According to HSE06 on r2SCAN+rVV10 geometries, rock salt Zn0.67Mg0.33O with Sn on 2.08% of the cation sites and compensating vacancies on 2.08% of the cation sites (stress-free, one quasi-random Zn30Mg16SnO48 cell) (remark: the same calculation in r2SCAN+rVV10 missed its lab check) has an energy relative to the wurtzite phase of 73.1 meV per formula unit.
According to rev-vdW-DF2//r2SCAN+rVV10, the reaction [C5H7O2]* + Mo(MeCp)(CO)2(NO) → [C5H7O2]Mo(MeCp)(CO)(NO)* + CO (Mo(MeCp)(CO)2(NO) = dicarbonyl(methylcyclopentadienyl)(nitrosyl)molybdenum) at a full inhibitor layer of acetylacetone (enol) (bound by Hacac → C5H7O2* + ½ H2; 2.7 per nm²) on bare W(110) (1.48 nm² cell) (remark: not checked against measurements) has a reaction energy (from the separated reactants to the adsorbed products) of 1.25 eV.
At the r2SCAN ΔSCF on r2SCAN+rVV10 geometries level, an N atom (bonded to 3 C; one of 2 alike) of gaseous tetramethylethylenediamine (tmeda) (isolated molecule) shows a core-level N 1s binding energy (from the vacuum level, calibrated to one measured line) of 404.56 eV, a core-level N 1s binding-energy shift (relative to N bonded to 3 H in gaseous NH3) of -0.96 eV, an initial-state part of the N 1s shift (relative to N bonded to 3 H in gaseous NH3) of 0.48 eV and a final-state (screening) part of the N 1s shift (relative to N bonded to 3 H in gaseous NH3) of -1.44 eV.
At the rev-vdW-DF2 level, monoclinic CuF2 (P21/c) (remark: not checked against measurements; open d shells are described poorly without a U) shows a harmonic enthalpy of formation at 298 K (from solid Cu and F2 gas at 1 bar) of -1.576 eV/atom.
At the r²SCAN level, an In atom (bonded to 6 O; 3.82 Å from the defect) at an O vacancy holding two H (charge 0; as two H on metals; the missing O was bonded to 1 In, 1 Ga and 1 Zn; nearest metals Zn at 2.1 Å, In at 2.1 Å, Zn at 2.7 Å, Ga at 3.0 Å and Ga at 3.1 Å) in InGaZnO$_{4}$ (amorphous, quench rate = 3 K/ps) (remark: not checked against measurements; a learned potential made the glass; with the core hole its sign may differ) shows an initial-state In 1s binding-energy shift (relative to its element's mean in the defect-free film) of 0.00 eV and an initial-state In 1s binding-energy shift (relative to the same atom without the defect) of -0.09 eV.
At the r2SCAN+rVV10 level, the reaction Hf(NMe2)4 → HfC8H24N4(H)* (in which the surface's O-H bond parts, with what it took from the surface in brackets; Hf(NMe2)4 = tetrakis(dimethylamido)hafnium) at a full inhibitor layer of bis(dimethylamino)dimethylsilane (bound by SiMe2(NMe2)2 + H* → SiC4H12N* + C2H7N; 1.7 per nm²), less one molecule per cell, on amorphous HfO$_{2}$ with 6.7 OH/nm² (1.19 nm² cell) (remark: not checked against measurements; one patch of a glass that a learned potential made; other bonds change too) shows a transition-state energy (relative to the separated reactants) of -1.51 eV, a shift of the transition-state energy by the inhibitor (inhibited less uninhibited surface, each at its best site) of 0.94 eV and a reaction energy (from the separated reactants to the adsorbed products) of -3.18 eV.
According to ωB97M-V/SMD//B3LYP-D4 with no outer waters, the aqueous conversion of [Ru(C4H5O6)(H2O)4]²⁺ (octahedral, doublet, ligand bound by 1 alcohol O and 1 carboxyl O, protonated at alcohol O and carboxyl O ×2) to [Ru(C4H5O6)(H2O)4]²⁺ (octahedral, doublet, ligand bound by 1 alcohol OH and 1 carboxyl O, protonated at alcohol O, carboxyl O and coordinated alcohol O) (ligand, in any protonation state: L-tartrate) (remark: not checked against measurements) has a standard Gibbs energy change at 25 °C of 7.9 kJ/mol.
At the harmonic transition-state theory on r2SCAN+rVV10//rev-vdW-DF2 level, the reaction Ru(acac)2(CO)2* → Ru(acac)(CO)2* + acac* on Ru(0001) precovered with 7.5 H per nm² (1.59 nm² cell, acac: acetylacetonate) (remark: the same calculation in rev-vdW-DF2 missed its lab check on clean surfaces' barriers; the saddle is mainly another motion than the bond's breaking; may be too fast, as any rise to the separated fragments isn't counted) shows a log10 of the forward rate constant in s⁻¹ (200 °C) of 5.2, a log10 of the forward rate constant in s⁻¹ (300 °C) of 6.7 and a log10 of the forward rate constant in s⁻¹ (400 °C) of 7.7.
At the DD-PBE0 on HSE06 geometries level, a carbon–gold defect pair (C$_\text{Si}$–Au$_\text{Si}$) in diamond cubic elemental silicon (charge -1, spin 1, about C3v symmetry, nucleus: Si with 4 Si at 2.35 to 2.38 Å, 5.51 Å from the atom with the most spin, mean of 3 alike) (remark: the isotropic part lacks core polarization) shows an isotropic ²⁹Si hyperfine coupling a of -5.18 MHz and an axial ²⁹Si hyperfine coupling b (A∥ = a + 2b) of -0.50 MHz.
According to r²SCAN, B at the coincidence-lattice interface between Rh(111) and Si-terminated 3C-SiC(111) (one solute atom per 0.75 nm², matched at 4:3 surface cells, rotated by 30°, SiC strained by 0.7% and 0.7%) (remark: this method missed its lab check; an idealized interface, with no sites tried inside the SiC; a lower, rearranged form isn't counted; the conductor would break within itself first; includes a transfer of charge that parted faces wouldn't have) has a Rice-Wang change in the work of separation per solute atom (negative if embrittling) (solute on the SiC fracture surface) of -0.06 eV and a change in the work of separation per area (solute on the SiC fracture surface) of -0.01 J/m².
At the r2SCAN+rVV10 level, one CH4 molecule in hydrogenated amorphous silicon carbonitride (a-SiCN:H, 39 at.% H, Si$_{36}$N$_{22}$C$_{28}$H$_{54}$ cell) (at one cell's lowest site, centred 2.81 Å from the nearest atom of the undisturbed glass, closest contact H to H 2.33 Å, at rest) (remark: the glass is a bond-switching model) shows a Bader charge of the molecule of 0.00 e, a longest bond length in the molecule of 1.093 Å, a largest displacement of an atom of the glass of 0.13 Å and a strain energy of the glass of 0.00 eV.
According to a collision-limit estimate on CCSD(T)//PBE0-D3(BJ), the gas-phase reaction ReBr(CO)5 → ReBr(CO)4 + CO (remark: not checked against measurements) has a log10 of an upper bound on the high-pressure rate constant in s⁻¹ (200 °C) of 4.6, a log10 of an upper bound on the high-pressure rate constant in s⁻¹ (300 °C) of 7.0 and a log10 of an upper bound on the high-pressure rate constant in s⁻¹ (400 °C) of 8.7.
At the transition-state theory on ωB97M-V//r2SCAN+rVV10 level, Mo(C6H6)2 adsorbed on hydroxylated monoclinic ZrO2(-111), with 4.5 bridging OH per nm² (1.33 nm² cell, gas at 10 Pa) (remark: not checked against measurements; a structure isn't fully relaxed) shows a log10 of the equilibrium fractional coverage by the intact molecule, ignoring reactions (250 °C) of -3.8.
At the ωB97M-V//ωB97X-D3(BJ) level, the loss of F⁻ from C$_{2}$F$_{5}$ on gas-phase electron attachment to leave neutral CF$_{3}$CF (parent molecule: pentafluoroethyl radical) (remark: not checked against measurements) shows a thermochemical threshold energy at 0 K of 1.38 eV.
At the HSE06 level, a Si dangling bond (backed by three Si) near the interface of HfO2/SiO2 on Si(001) (model 2) (0.8 Å into the Si from interface 1, the upper (001) face of Si against SiO2) (remark: one site in one model; this method failed its lab check) shows a transition level above valence band of Si (+1/0) of 0.05 eV, a transition level below conduction band of Si (+1/0) of 1.07 eV, a transition level above valence band of amorphous SiO2 (+1/0) of 4.02 eV, a transition level below conduction band of amorphous SiO2 (+1/0) of 3.46 eV, a transition level above valence band of amorphous HfO2 (+1/0) of 3.38 eV and a transition level below conduction band of amorphous HfO2 (+1/0) of 2.18 eV.
At the HSE06 on r2SCAN+rVV10 geometries level, w-GaN:Nd with Nd at 8.33% of cation sites (stress-free, one quasi-random Ga44Nd4N48 cell, lowest unconstrained path found for polarization reversal in 48 formula units) (remark: not checked against measurements) shows a switching barrier of 85.0 meV per formula unit.